Calculated properties

Within HSE06 ΔSCF on r²SCAN+rVV10 geometries, a surface O atom (bonded to H and Si, and to Ta of the adsorbate; level with the adsorbate-free surface's top heavy atom) beside the adsorbed product of the step O-TaCl4* + BEt3 → O-TaEtCl3* + BEt2Cl (earlier: TaCl5 binds at O-H and loses Cl as HCl) on α-cristobalite SiO₂(101) surface with 4.9 single silanol groups per nm² (surface coverage 0.61 nm⁻²) (remark: its lab check passed, but had no case like this; the product may have lower forms) is found to have a core-level O 1s binding energy (from the vacuum level of the adsorbate-free surface, calibrated to one measured line) of 539.09 eV and a core-level O 1s binding-energy shift (relative to the substrate's own line) of 1.13 eV.